First-principles data

Si, complex formed by a substitutional Au dopant and a substitutional N dopant (Au(Si)–N(Si)), charge 0, spin 1, about C3v symmetry, nucleus: Si with 4 Si at 2.34 to 2.36 Å, 3.84 Å from the atom with the most spin, mean of 6 alike | DD-PBE0 on HSE06 geometries (remark: the ground state is unsure) | net spin on the atom (in its Voronoi cell) 0.044 electrons
4H-SiC (P6₃mc), complex formed by a B-for-C substitution and a N-for-C substitution (B(C)–N(C)), 4H polytype, charge +1, spin 1/2, on the hexagonal site of C and the quasi-cubic site of C, about C1 symmetry, nucleus: Si with 3 C at 1.87 to 1.91 Å and 1 B at 1.98 Å, 1.98 Å from the atom with the most spin | PBEsol on HSE06 geometries | net spin on the atom (in its Voronoi cell) 0.039 electrons
monoclinic HfO₂ (P2₁/c), Ti in an interstitial position (Tiᵢ), charge -1, spin 1/2, about C1 symmetry, nucleus: Hf with 7 O at 2.10 to 2.28 Å and 1 Ti at 2.58 Å, 2.58 Å from the atom with the most spin | DD-PBE0 on HSE06 geometries | net spin on the atom (in its Voronoi cell) 0.226 electrons